Computed values

rigid-ion Morse (force field) run on θ-Al2O3 in C2/m, +1% uniaxial strain along [001] finished: energy relative to the unstrained cell = 0.512 meV/atom, uniaxial stress, positive in tension = 1.888 GPa